With HSE06 on r²SCAN geometries, we obtain for an O vacancy (charge +1; the missing O was bonded to 2 In and 2 Zn; nearest metals Zn at 1.7 Å, In at 2.3 Å, In at 2.8 Å, Zn at 3.1 Å and Ga at 3.1 Å) in amorphous In-Ga-Zn oxide (In:Ga:Zn = 1:1:2) (remark: not checked against measurements; a learned potential made the glass; it may ionize in a larger cell; this form is never the stable one in HSE06) a standard deviation of the whole ESR pattern from In, Ga and H hyperfine splittings of 302.1 mT, a standard deviation of the whole ESR pattern from In, Ga and H hyperfine splittings (without the nucleus that adds most) of 20.0 mT and a participation ratio of the spin (as a share of a cell of about 160 atoms) of 0.056. With HSE06 on r²SCAN geometries, we obtain for an O vacancy (charge +1; the missing O was bonded to 3 Ga; nearest metals Ga at 2.0 Å, Ga at 2.4 Å, Ga at 2.5 Å, Ga at 3.1 Å and Zn at 3.5 Å) in amorphous Ga-Zn mixed oxide with a molar Ga-to-Zn ratio of 5:1 (remark: not checked against measurements; a learned potential made the glass; this form is never the stable one in HSE06) a standard deviation of the whole ESR pattern from In, Ga and H hyperfine splittings of 157.4 mT, a standard deviation of the whole ESR pattern from In, Ga and H hyperfine splittings (without the nucleus that adds most) of 5.2 mT and a participation ratio of the spin (as a share of a cell of about 170 atoms) of 0.019. With HSE06 on r²SCAN geometries, we obtain for an O vacancy holding one H (charge 0; as H on metal; the missing O was bonded to 2 Ga and 1 Zn; nearest metals Ga at 1.7 Å, Ga at 2.0 Å, Zn at 2.2 Å, Ga at 3.3 Å and Ga at 3.3 Å) in non-crystalline In–Ga–Zn oxide with [In]:[Ga]:[Zn] = 1:4:1 (remark: not checked against measurements; a learned potential made the glass; it may ionize in a larger cell; this form is never the stable one in HSE06) a standard deviation of the whole ESR pattern from In, Ga and H hyperfine splittings of 112.0 mT, a standard deviation of the whole ESR pattern from In, Ga and H hyperfine splittings (without the nucleus that adds most) of 39.8 mT and a participation ratio of the spin (as a share of a cell of about 170 atoms) of 0.038. With LAK on r²SCAN geometries, we obtain for an O vacancy (charge +1; the missing O was bonded to 1 In and 2 Ga; nearest metals Ga at 1.7 Å, In at 1.8 Å, Ga at 2.8 Å, Zn at 3.3 Å and Ga at 3.4 Å) in amorphous In-Ga-Zn oxide (In:Ga:Zn = 1:2:1) (remark: not checked against measurements; a learned potential made the glass; this form is never the stable one in HSE06) a standard deviation of the whole ESR pattern from In, Ga and H hyperfine splittings of 225.8 mT, a standard deviation of the whole ESR pattern from In, Ga and H hyperfine splittings (without the nucleus that adds most) of 47.9 mT and a participation ratio of the spin (as a share of a cell of about 170 atoms) of 0.049. Calculations on an O vacancy holding one H (charge 0; with one electron trapped on metals) in amorphous In-Ga mixed oxide with a molar In-to-Ga ratio of 1:2 with LAK on r²SCAN geometries (remark: not checked against measurements; a learned potential made the glass; such forms are almost never the stable ones; some sites may ionize in a larger cell) yield a standard deviation of the whole ESR pattern from In, Ga and H hyperfine splittings (mean over 7 sites) of 458.1 mT, a standard deviation of the whole ESR pattern from In, Ga and H hyperfine splittings (lowest of 7 sites) of 137.4 mT, a standard deviation of the whole ESR pattern from In, Ga and H hyperfine splittings (highest of 7 sites) of 953.0 mT and a scatter (1σ) of the standard deviation of the whole ESR pattern from In, Ga and H hyperfine splittings (over 7 sites) of 359.0 mT. With LAK on r²SCAN geometries, we obtain for an O vacancy (charge +1; the missing O was bonded to 2 Ga and 2 Zn; nearest metals Ga at 1.7 Å, Zn at 2.4 Å, Zn at 2.7 Å, Ga at 2.9 Å and Zn at 3.3 Å) in amorphous Ga-Zn mixed oxide with a molar Ga-to-Zn ratio of 1:2 (remark: not checked against measurements; a learned potential made the glass; it may ionize in a larger cell; this form is never the stable one in HSE06) a standard deviation of the whole ESR pattern from In, Ga and H hyperfine splittings of 153.1 mT, a standard deviation of the whole ESR pattern from In, Ga and H hyperfine splittings (without the nucleus that adds most) of 1.3 mT and a participation ratio of the spin (as a share of a cell of about 160 atoms) of 0.026. Calculations on an O vacancy (charge +1; the missing O was bonded to 4 In; nearest metals In at 2.2 Å, In at 2.3 Å, In at 2.4 Å, In at 2.5 Å and In at 3.2 Å) in amorphous In-Ga-Zn oxide (In:Ga:Zn = 4:2:3) with DFT (r2SCAN) (remark: not checked against measurements; a learned potential made the glass; it may ionize in a larger cell; this form is never the stable one in HSE06) yield a standard deviation of the whole ESR pattern from In, Ga and H hyperfine splittings of 157.5 mT, a standard deviation of the whole ESR pattern from In, Ga and H hyperfine splittings (without the nucleus that adds most) of 91.9 mT and a participation ratio of the spin (as a share of a cell of about 170 atoms) of 0.183. Calculations on an O vacancy (charge +1; the missing O was bonded to 2 In and 2 Zn; nearest metals In at 2.0 Å, Zn at 2.1 Å, In at 2.5 Å, Zn at 2.6 Å and Zn at 3.4 Å) in amorphous In-Zn oxide (In:Zn = 1:5) with HSE06 on r²SCAN geometries (remark: not checked against measurements; a learned potential made the glass; it may ionize in a larger cell; this form is never the stable one in HSE06) yield a standard deviation of the whole ESR pattern from In, Ga and H hyperfine splittings of 425.8 mT, a standard deviation of the whole ESR pattern from In, Ga and H hyperfine splittings (without the nucleus that adds most) of 16.9 mT and a participation ratio of the spin (as a share of a cell of about 150 atoms) of 0.042. With LAK on r²SCAN geometries, we obtain for an O vacancy (charge +1; the missing O was bonded to 2 In, 1 Ga and 1 Zn; nearest metals Ga at 2.1 Å, In at 2.2 Å, In at 2.5 Å, Zn at 2.5 Å and In at 3.5 Å) in non-crystalline In–Ga–Zn oxide with [In]:[Ga]:[Zn] = 5:1:3 (remark: not checked against measurements; a learned potential made the glass; the structure isn't a minimum in HSE06; it may ionize in a larger cell; this form is never the stable one in HSE06) a standard deviation of the whole ESR pattern from In, Ga and H hyperfine splittings of 78.2 mT, a standard deviation of the whole ESR pattern from In, Ga and H hyperfine splittings (without the nucleus that adds most) of 43.8 mT and a participation ratio of the spin (as a share of a cell of about 170 atoms) of 0.104. With HSE06 on r²SCAN geometries, we obtain for an O vacancy (charge +1; the missing O was bonded to 2 In and 2 Zn; nearest metals Zn at 2.2 Å, In at 2.2 Å, In at 2.3 Å, Zn at 2.5 Å and Zn at 3.5 Å) in non-crystalline In–Ga–Zn oxide with [In]:[Ga]:[Zn] = 2:1:1 (remark: not checked against measurements; a learned potential made the glass; it may ionize in a larger cell; this form is never the stable one in HSE06) a standard deviation of the whole ESR pattern from In, Ga and H hyperfine splittings of 175.4 mT, a standard deviation of the whole ESR pattern from In, Ga and H hyperfine splittings (without the nucleus that adds most) of 99.3 mT and a participation ratio of the spin (as a share of a cell of about 170 atoms) of 0.105. With DFT (r2SCAN), we obtain for an O vacancy (charge +1; the missing O was bonded to 2 Ga and 1 Zn; nearest metals Ga at 1.8 Å, Ga at 1.8 Å, Zn at 2.7 Å, Ga at 3.5 Å and Zn at 3.5 Å) in non-crystalline In–Ga–Zn oxide with [In]:[Ga]:[Zn] = 2:3:1 (remark: not checked against measurements; a learned potential made the glass; this form is never the stable one in HSE06) a standard deviation of the whole ESR pattern from In, Ga and H hyperfine splittings of 41.0 mT, a standard deviation of the whole ESR pattern from In, Ga and H hyperfine splittings (without the nucleus that adds most) of 24.5 mT and a participation ratio of the spin (as a share of a cell of about 170 atoms) of 0.043. With LAK on r²SCAN geometries, we obtain for an O vacancy holding one H (charge 0; as H on metal; the missing O was bonded to 3 In; nearest metals In at 1.9 Å, In at 2.1 Å, Ga at 3.2 Å, In at 3.3 Å and In at 3.5 Å) in amorphous In-Ga mixed oxide with a molar In-to-Ga ratio of 1:1 (remark: not checked against measurements; a learned potential made the glass; it may ionize in a larger cell; this form is never the stable one in HSE06) a standard deviation of the whole ESR pattern from In, Ga and H hyperfine splittings of 824.3 mT, a standard deviation of the whole ESR pattern from In, Ga and H hyperfine splittings (without the nucleus that adds most) of 16.3 mT and a participation ratio of the spin (as a share of a cell of about 180 atoms) of 0.024. With DFT (r2SCAN), we obtain for an O vacancy (charge +1; the missing O was bonded to 1 Ga and 2 Zn; nearest metals Ga at 1.6 Å, Zn at 1.9 Å, Ga at 3.0 Å, Zn at 3.2 Å and Ga at 3.7 Å) in low-density a-InGaZnO₄ (ρ = 5.53 g/cm³) (remark: not checked against measurements; a learned potential made the glass; this form is never the stable one in HSE06) a standard deviation of the whole ESR pattern from In, Ga and H hyperfine splittings of 50.7 mT, a standard deviation of the whole ESR pattern from In, Ga and H hyperfine splittings (without the nucleus that adds most) of 4.9 mT and a participation ratio of the spin (as a share of a cell of about 170 atoms) of 0.041. With DFT (r2SCAN), we obtain for an O vacancy holding two H (charge +1; as one H on metal and a hydroxyl; the missing O was bonded to 3 Ga; nearest metals Ga at 1.9 Å, Ga at 1.9 Å, Ga at 2.5 Å, Ga at 3.3 Å and Ga at 3.5 Å) in amorphous Ga2O3 (remark: not checked against measurements; a learned potential made the glass; this form is never the stable one in HSE06) a standard deviation of the whole ESR pattern from In, Ga and H hyperfine splittings of 152.0 mT, a standard deviation of the whole ESR pattern from In, Ga and H hyperfine splittings (without the nucleus that adds most) of 9.4 mT and a participation ratio of the spin (as a share of a cell of about 180 atoms) of 0.023. Calculations on interstitial H (charge 0; as H on metal; nearest metals Zn at 1.8 Å, Zn at 2.0 Å, In at 2.3 Å, In at 3.0 Å and Zn at 3.1 Å) in amorphous In-Zn mixed oxide with a molar In-to-Zn ratio of 1:3 with HSE06 on r²SCAN geometries (remark: not checked against measurements; a learned potential made the glass; the structure isn't a minimum in HSE06; this form is never the stable one in HSE06) yield a standard deviation of the whole ESR pattern from In, Ga and H hyperfine splittings of 21.1 mT, a standard deviation of the whole ESR pattern from In, Ga and H hyperfine splittings (without the nucleus that adds most) of 12.6 mT and a participation ratio of the spin (as a share of a cell of about 150 atoms) of 0.038. With DFT (r2SCAN), we obtain for an O vacancy holding one H (charge 0; as H on metal; the missing O was bonded to 3 Ga; nearest metals Ga at 1.6 Å, Ga at 2.1 Å, Ga at 2.1 Å, Zn at 3.4 Å and Ga at 3.5 Å) in amorphous Ga-Zn mixed oxide with a molar Ga-to-Zn ratio of 2:1 (remark: not checked against measurements; a learned potential made the glass; this form is never the stable one in HSE06) a standard deviation of the whole ESR pattern from In, Ga and H hyperfine splittings of 68.5 mT, a standard deviation of the whole ESR pattern from In, Ga and H hyperfine splittings (without the nucleus that adds most) of 53.0 mT and a participation ratio of the spin (as a share of a cell of about 170 atoms) of 0.053. Calculations on an O vacancy (charge +1) in amorphous In-Zn mixed oxide with a molar In-to-Zn ratio of 1:1 with DFT (r2SCAN) (remark: not checked against measurements; a learned potential made the glass; such forms are almost never the stable ones; most sites may ionize in a larger cell; some sites aren't minima in HSE06) yield a standard deviation of the whole ESR pattern from In, Ga and H hyperfine splittings (mean over 17 sites) of 239.7 mT, a standard deviation of the whole ESR pattern from In, Ga and H hyperfine splittings (lowest of 17 sites) of 18.0 mT, a standard deviation of the whole ESR pattern from In, Ga and H hyperfine splittings (highest of 17 sites) of 507.2 mT and a scatter (1σ) of the standard deviation of the whole ESR pattern from In, Ga and H hyperfine splittings (over 17 sites) of 146.2 mT. Calculations on an O vacancy holding one H (charge 0; as H on metal; the missing O was bonded to 3 Zn; nearest metals Zn at 1.6 Å, Zn at 1.7 Å, Zn at 2.8 Å, Zn at 3.1 Å and In at 3.2 Å) in amorphous In-Zn mixed oxide with a molar In-to-Zn ratio of 1:2 with DFT (r2SCAN) (remark: not checked against measurements; a learned potential made the glass; this form is never the stable one in HSE06) yield a standard deviation of the whole ESR pattern from In, Ga and H hyperfine splittings of 180.8 mT, a standard deviation of the whole ESR pattern from In, Ga and H hyperfine splittings (without the nucleus that adds most) of 5.7 mT and a participation ratio of the spin (as a share of a cell of about 160 atoms) of 0.054. With HSE06 on r²SCAN geometries, we obtain for interstitial H (charge 0; as H on metal; nearest metals Zn at 1.7 Å, Zn at 1.7 Å, Ga at 2.8 Å, Zn at 2.8 Å and Zn at 3.1 Å) in non-crystalline In–Ga–Zn oxide with [In]:[Ga]:[Zn] = 1:3:6 (remark: not checked against measurements; a learned potential made the glass; the structure isn't a minimum in HSE06; this form is never the stable one in HSE06) a standard deviation of the whole ESR pattern from In, Ga and H hyperfine splittings of 14.4 mT, a standard deviation of the whole ESR pattern from In, Ga and H hyperfine splittings (without the nucleus that adds most) of 1.6 mT and a participation ratio of the spin (as a share of a cell of about 150 atoms) of 0.050. Calculations on an O vacancy (charge +1; the missing O was bonded to 1 In and 2 Ga; nearest metals Ga at 1.7 Å, Ga at 2.2 Å, In at 2.2 Å, In at 3.2 Å and Ga at 3.2 Å) in amorphous In-Ga oxide (In:Ga = 3:1) with HSE06 on r²SCAN geometries (remark: not checked against measurements; a learned potential made the glass; this form is never the stable one in HSE06) yield a standard deviation of the whole ESR pattern from In, Ga and H hyperfine splittings of 77.3 mT, a standard deviation of the whole ESR pattern from In, Ga and H hyperfine splittings (without the nucleus that adds most) of 40.1 mT and a participation ratio of the spin (as a share of a cell of about 180 atoms) of 0.040. With DFT (r2SCAN), we obtain for an O vacancy (charge +1; the missing O was bonded to 2 In, 1 Ga and 1 Zn; nearest metals Ga at 1.9 Å, In at 2.4 Å, In at 2.5 Å, Zn at 2.5 Å and In at 3.6 Å) in non-crystalline In–Ga–Zn oxide with [In]:[Ga]:[Zn] = 3:1:1 (remark: not checked against measurements; a learned potential made the glass; it may ionize in a larger cell; this form is never the stable one in HSE06) a standard deviation of the whole ESR pattern from In, Ga and H hyperfine splittings of 82.6 mT, a standard deviation of the whole ESR pattern from In, Ga and H hyperfine splittings (without the nucleus that adds most) of 57.3 mT and a participation ratio of the spin (as a share of a cell of about 170 atoms) of 0.077. Calculations on an O vacancy holding one H (charge 0; as H on metal; the missing O was bonded to 4 In; nearest metals In at 1.9 Å, In at 2.3 Å, Zn at 2.6 Å, In at 2.8 Å and In at 2.9 Å) in amorphous In-Ga-Zn oxide (In:Ga:Zn = 10:1:1) with LAK on r²SCAN geometries (remark: not checked against measurements; a learned potential made the glass; it may ionize in a larger cell; this form is never the stable one in HSE06) yield a standard deviation of the whole ESR pattern from In, Ga and H hyperfine splittings of 326.2 mT, a standard deviation of the whole ESR pattern from In, Ga and H hyperfine splittings (without the nucleus that adds most) of 140.0 mT and a participation ratio of the spin (as a share of a cell of about 180 atoms) of 0.046. Calculations on an O vacancy (charge +1; the missing O was bonded to 2 In and 2 Zn; nearest metals Zn at 2.0 Å, In at 2.1 Å, In at 2.4 Å, Zn at 2.8 Å and In at 3.4 Å) in non-crystalline In–Ga–Zn oxide with [In]:[Ga]:[Zn] = 2:1:3 with HSE06 on r²SCAN geometries (remark: not checked against measurements; a learned potential made the glass; it may ionize in a larger cell; this form is never the stable one in HSE06) yield a standard deviation of the whole ESR pattern from In, Ga and H hyperfine splittings of 438.1 mT, a standard deviation of the whole ESR pattern from In, Ga and H hyperfine splittings (without the nucleus that adds most) of 26.4 mT and a participation ratio of the spin (as a share of a cell of about 160 atoms) of 0.039. With LAK on r²SCAN geometries, we obtain for an O vacancy holding one H (charge 0; as H on metal; the missing O was bonded to 1 Ga and 3 Zn; nearest metals Ga at 1.7 Å, Zn at 2.0 Å, Zn at 2.0 Å, Zn at 2.2 Å and Zn at 3.1 Å) in amorphous Ga-Zn mixed oxide with a molar Ga-to-Zn ratio of 1:5 (remark: not checked against measurements; a learned potential made the glass; this form is never the stable one in HSE06) a standard deviation of the whole ESR pattern from In, Ga and H hyperfine splittings of 64.1 mT, a standard deviation of the whole ESR pattern from In, Ga and H hyperfine splittings (without the nucleus that adds most) of 1.5 mT and a participation ratio of the spin (as a share of a cell of about 150 atoms) of 0.050. Calculations on interstitial H (charge 0; as H on metal; nearest metals Ga at 1.8 Å, Zn at 2.6 Å, Zn at 2.7 Å, Ga at 2.7 Å and In at 3.1 Å) in non-crystalline In–Ga–Zn oxide with [In]:[Ga]:[Zn] = 5:1:6 with DFT (r2SCAN) (remark: not checked against measurements; a learned potential made the glass; this form is never the stable one in HSE06) yield a standard deviation of the whole ESR pattern from In, Ga and H hyperfine splittings of 17.9 mT, a standard deviation of the whole ESR pattern from In, Ga and H hyperfine splittings (without the nucleus that adds most) of 7.9 mT and a participation ratio of the spin (as a share of a cell of about 160 atoms) of 0.023. With HSE06 on r²SCAN geometries, we obtain for interstitial H (charge 0; as H on metal; nearest metals Zn at 1.8 Å, Ga at 2.4 Å, Ga at 2.6 Å, Ga at 3.1 Å and Ga at 3.3 Å) in amorphous In-Ga-Zn oxide (In:Ga:Zn = 1:3:2) (remark: not checked against measurements; a learned potential made the glass; this form is never the stable one in HSE06) a standard deviation of the whole ESR pattern from In, Ga and H hyperfine splittings of 20.6 mT, a standard deviation of the whole ESR pattern from In, Ga and H hyperfine splittings (without the nucleus that adds most) of 2.2 mT and a participation ratio of the spin (as a share of a cell of about 170 atoms) of 0.024.